Calculated properties

Task: estimate the HSEsol result for tetragonal B₂NAs (No. 115) (uniaxial strain ∥ [001]: -0.5%).
Answer: calculated smallest direct gap 0.640 eV

Task: estimate the DFT (r2SCAN) result for Pd6GeSi2 (P-62m) (+3% biaxial strain in the (0001) plane, other dimensions held) (remark: doubtful).
Answer: energy relative to the unstrained cell 29.47 meV/atom

Task: estimate the SCAN result for NiSb2 (Pnnm) (-2.4% biaxial strain in the (001) plane).
Answer: density of states within about 0.2 eV of the Fermi level 0.379 states/eV per atom

Q: What does PBE+U give for monoclinic Mn₃Cu₃GaO₈ (No. 12)?
A: The volume is 13.6 Å³ per atom.

Task: estimate the LAK result for indium nitride.
Answer: lowest optical phonon at the zone centre (negative if imaginary) 127.6 cm⁻¹

Task: estimate the DFT (LDA) result for CsCdClI2 (Pmmm) (+1% biaxial strain in the (010) plane).
Answer: mean electron effective mass 0.24 electron masses

Q: What does Stillinger-Weber (force field) give for orthorhombic CdZnSeTe (No. 25) (-0.8% equibiaxial strain in (100))?
A: The energy relative to the unstrained cell is 1.005 meV/atom and the mean in-plane stress, positive in tension is -0.721 GPa.

Task: estimate the PBE0 result for orthorhombic Al₄P₂BiSb (No. 25) (uniaxial strain ∥ [010]: +1.2%).
Answer: calculated band gap 1.45 eV

Task: estimate the DFT-PBEsol result for tetragonal BaSc₂ZrO₆ (No. 123).
Answer: formation energy -2.98 eV per atom

Task: estimate the SevenNet-l3i5 (machine-learned potential) result for Cd6Te5Se (P31m) (+0.8% biaxial strain in the (0001) plane).
Answer: energy relative to the unstrained cell 0.873 meV/atom and mean in-plane stress, positive in tension 0.491 GPa

Task: estimate the DFT-PBEsol result for Al4PAs3 (Pmm2) (+1% biaxial strain in the (001) plane) (remark: doubtful).
Answer: mean electronic relative permittivity 9.318 and long-wavelength refractive index (mean over directions) 3.053

Q: What does hybrid DFT (HSE06) give for an isolated sheet of chromium(III) chloride (-1.5% in-plane biaxial strain)?
A: The ionization potential is 8.17 eV.

Task: estimate the DFT-PBEsol result for orthorhombic MgGeSb₂ (No. 33) (-0.5% equibiaxial strain in (001)).
Answer: longest distance from Ge to its first shell of neighbours 2.659 Å and strain normal to the (001) plane 0.362 %

Q: What does DFT (r2SCAN) give for Zn3S2Se (Cm) (-1.6% uniaxial strain along [100])?
A: The longest distance from Se to its first shell of neighbours is 2.439 Å and the mean transverse strain is 0.494 %.

Task: estimate the DFT-PBEsol result for cubic CuCoAl₂ (No. 225).
Answer: density of states within about 0.2 eV of the Fermi level 0.514 states/eV per atom and mean Fermi velocity 5.564 10⁵ m/s

Task: estimate the DFT-PBE result for an isolated sheet of Sn₃GeSSe₇ (+2% in-plane biaxial strain) (remark: doubtful).
Answer: ionization potential 6.16 eV